When Li3VO4 in Pmn21 (element: V) is calculated with r2SCAN-L, the change of ⁵¹V's mean shielding with volume is -5.13 ppm per % and the largest span of ⁵¹V's shielding is 36 ppm.